Calculated properties

[r2SCAN+rVV10 with HSE06 band edges] F-43m InP(111)B covered by R-3m RbPrSe2(0001) (remark: 4f levels left out): valence offset (film less substrate) = -0.376 eV, conduction offset (film less substrate) = 0.757 eV